{"formula": "LiBa₂ReN₄", "sg": "P2₁/m", "case": "H interstitial", "xc": "r2SCAN with HSE06 band edges", "remark": "further charges may be stable", "(+/-) CTL above the VBM [eV]": 2.30, "(+/-) CTL below the CBM [eV]": 0.53}
{"formula": "K₃AlP₂", "sg": "P1̄", "case": "Sm at the K position, Wyckoff position 2i (0.16, 0.08, 0.81), at the chemical potential limit that most favours the defect", "xc": "r2SCAN+rVV10 with HSE06 band edges", "formation energy E_f of the defect with charge +2 for a Fermi level at the top of the valence band [eV]": -0.26}
{"formula": "HgZnTe₂", "sg": "P4̄m2", "case": "(112)-oriented surface, terminated by Te over HgZn, from the bulk band edges", "xc": "HSE06", "ionization potential [eV]": 5.32}
{"formula": "zinc aluminate spinel", "sg": "Fd3̄m", "case": "(100)-oriented surface, terminated by a half-occupied layer of Zn over 2 O, from the bulk band edges", "xc": "r2SCAN", "ionization potential [eV]": 6.54}
{"formula": "La₅Ru₂Sn", "sg": "I4/mcm", "case": "(001)-oriented surface, terminated by Sn over 2 La", "xc": "r2SCAN", "work function [eV]": 4.79}
{"formula": "alpha-Ga₄GeO₈", "sg": "C2/m", "case": "Ga antisite on the Ge site", "xc": "r2SCAN with HSE06 band edges", "remark": "further charges may be stable", "number of unpaired electrons in the 0 charge state": 1, "number of unpaired electrons in the -1 charge state": 0.00}
{"formula": "Y₃CuSiS₇", "sg": "P6₃", "case": "H interstitial, at the chemical potential limit most favorable to the defect", "xc": "r2SCAN with HSE06 band edges", "remark": "further charges may be stable", "formation energy (EF = Eg/2) [eV]": 1.94}
{"formula": "Sn₅Te₆", "sg": "C2/m", "case": "(001)-oriented surface, terminated by a half-occupied layer of Sn over 3 Te", "xc": "r2SCAN+rVV10", "surface energy per unit area [J/m²]": 0.34}